Calculated properties

At the r²SCAN level, an O atom (bonded to 1 In, 1 Ga and 2 Zn; 3.22 Å from the defect) at interstitial H (charge -1; as H on metal; nearest metals Zn at 1.7 Å, Zn at 1.7 Å, Zn at 2.4 Å, Zn at 2.5 Å and Zn at 3.0 Å) in InGaZnO₄ (amorphous, quench rate = 270 K/ps) (remark: such values missed their lab check; a learned potential made the glass; usually not the lowest form at this charge; the sign means little, as η is near 1) shows a ¹⁷O quadrupolar coupling constant C_Q of 3.23 MHz and an electric field gradient asymmetry parameter of 0.95.